gadolinium substituted on the hafnium site at the 180° domain wall on (110) in ferroelectric Pca2_1 HfO2, reversed tetragonal distortion with in-register polar layers, q = -1, site (0, 0, 0) of the nonpolar parent cell, 73 Å² of wall per defect, wall motion via oxygen crossing the cation plane by LDA on r2SCAN+rVV10 geometries (remark: not checked against measurements; depends on the cell's width) -> barrier for the same area of wall without the defect 0.271 eV
tungsten substituted on the hafnium site at the 180° domain wall on (100) in ferroelectric Pca2_1 HfO2, reversed tetragonal distortion with in-register polar layers, q = +2, site (0, 0, 0) of the nonpolar parent cell, 51 Å² of wall per defect, wall motion via oxygen crossing the cation plane by PBEsol on r2SCAN+rVV10 geometries (remark: not checked against measurements) -> barrier for the same area of wall without the defect 0.103 eV
Si in place of Hf at the 180° domain wall on (010) in polar orthorhombic (Pca21) Hf0.5Zr0.5O2, with the tetragonal pattern kept and the polar layers in register, cations ordered in planes that alternate along c, at -1% biaxial strain across the polar axis, charge 0, defect at (0, 0, 0) of the non-polar parent's cell, one defect per 53 Å² of wall, wall moving with oxygen staying in its cation tetrahedron by r2SCAN+rVV10 (remark: not checked against measurements) -> barrier for the same area of wall without the defect 0.097 eV